{"formula": "Pb2S3", "sg": "C2/c", "xc": "DFT-PBEsol", "direction-averaged hole mass m_h (harmonic mean) [m_e]": 0.372}
{"formula": "FeNiF6", "sg": "R-3", "xc": "AM05", "N(E) within ~0.2 eV of E_F [states/eV per atom]": 0.333, "spin polarization near the Fermi level [%]": 21.96, "highest spin magnetic moment among all atomic sites [Bohr magnetons]": 3.600}
{"formula": "In6AsP5", "sg": "P31m", "case": "+4.5% shear strain between [11-20] and [1-100]", "xc": "r2SCANh", "calculated bandgap [eV]": 1.3}
{"formula": "TiV2CrN4", "sg": "Imma", "case": "Imma order with 46% unlike pairs", "xc": "DFT-PBEsol", "mean atomic volume [Å³ per atom]": 9}
{"formula": "Co3Pd2", "sg": "R-3m", "case": "no spin", "xc": "DFT-PBEsol", "calculated bandgap [eV]": 0.0}
{"formula": "Zr7Mo", "sg": "P4/mmm", "xc": "r2SCAN+SOC", "mean atomic volume [Å³ per atom]": 22}
{"formula": "TaNbN2", "sg": "Imm2", "case": "+2.4% biaxial strain in the (001) plane, other dimensions held", "xc": "DFT-r2SCAN", "N(E) within ~0.2 eV of E_F [states/eV per atom]": 0.036, "total energy per atom referenced to zero strain [meV per atom]": 31.78, "half-trace of the in-plane stress tensor (compression negative) [GPa]": 18.85}
{"formula": "ordered Sn0.25Ge0.75Te", "sg": "R-3m", "xc": "HLE17", "direction-averaged hole mass m_h (harmonic mean) [m_e]": 0.056}
{"formula": "Ru4CuAl3", "sg": "R-3m", "xc": "DFT-r2SCAN", "N(E) within ~0.2 eV of E_F [states/eV per atom]": 0.963}
{"formula": "ordered WMo2Al0.5Ga0.5", "sg": "P-1", "case": "Pmmm order", "xc": "N12", "N(E) within ~0.4 eV of E_F [states/eV per atom]": 0.455}
{"formula": "Pt2NiSi", "sg": "Fmmm", "xc": "DFT-r2SCAN", "lattice parameter along the a axis [angstrom]": 7.282, "unit-cell edge length b [angstrom]": 7.535, "c-axis length [angstrom]": 7.765, "density [g/cm3]": 14.87, "mean nearest-neighbor separation [angstrom]": 2.425}
{"formula": "HfTaS2Se2", "sg": "C2/m", "case": "-1.5% biaxial strain in the (100) plane", "xc": "rev-vdW-DF2", "mean atomic volume [Å³ per atom]": 21}
{"formula": "C24H20Si", "sg": "P-421c", "case": "-0.5% biaxial strain in the (110) plane", "xc": "rVV10", "calculated smallest direct gap [eV]": 3.939}
{"formula": "Pb4Sn2S3Se3", "sg": "Cm", "case": "-0.5% biaxial strain in the (100) plane", "xc": "DFT-r2SCAN", "mean atomic volume [Å³ per atom]": 28}
{"formula": "ZrPo", "sg": "P63/mmc", "case": "+0.5% uniaxial strain along [1-100]", "xc": "PBEsol+SOC", "N(E) within ~0.2 eV of E_F [states/eV per atom]": 0.330, "total energy per atom referenced to zero strain [meV per atom]": 0.160, "applied uniaxial stress (σ > 0 for tension) [GPa]": 0.416}
{"formula": "C4H2N10O7", "sg": "Pc", "case": "at 3 GPa", "xc": "SOGGA11", "direction-averaged hole mass m_h (harmonic mean) [m_e]": 3.473}
{"formula": "TiNi5", "sg": "Cmmm", "xc": "DFT-PBEsol", "lowest zone-center optical phonon frequency (negative if imaginary) [cm^-1]": 186.8}
{"formula": "TaS2", "sg": "R-3m", "xc": "rVV10", "N(E) within ~0.2 eV of E_F [states/eV per atom]": 0.546, "shear modulus (VRH average) [GPa]": 26.56, "modulus of elasticity (Hill average) [GPa]": 67.43, "elastic modulus C11 [GPa]": 157.3, "elastic modulus C12 [GPa]": 35.12, "elastic modulus C13 [GPa]": 14.59}
{"formula": "ordered ZnS0.5Se0.5", "sg": "R3m", "xc": "PBEsol+D3", "m_e* [m_e]": 0.13}
{"formula": "RuNiCu5Al", "sg": "Pmm2", "xc": "DFT-r2SCAN", "N(E) within ~0.2 eV of E_F [states/eV per atom]": 0.727}
{"formula": "RhPt8", "sg": "I4/mmm", "case": "-1.5% uniaxial strain along [001]", "xc": "GFN1-xTB (tight binding)", "mean atomic volume [Å³ per atom]": 17}
{"formula": "ScNbMnFe", "sg": "P4_2/mmc", "case": "+4.5% biaxial strain in the (001) plane", "xc": "LDA (VWN)", "N(E) within ~0.2 eV of E_F [states/eV per atom]": 1.021, "spin polarization near the Fermi level [%]": -37.41, "highest spin magnetic moment among all atomic sites [Bohr magnetons]": 0.426}
{"formula": "C20H10N2", "sg": "P-1", "xc": "RS-DDH", "calculated smallest direct gap [eV]": 2.300}
{"formula": "ZnGaAsS", "sg": "R3m", "case": "-0.8% biaxial strain in the (0001) plane", "xc": "DFT-HSE06", "lattice parameter along the a axis [angstrom]": 3.909, "c-axis length [angstrom]": 19.32, "density [g/cm3]": 4.715, "mean nearest-neighbor separation [angstrom]": 2.376, "shortest As nearest-neighbour distance [angstrom]": 2.405, "distance from As to its farthest first-shell neighbor [angstrom]": 2.447}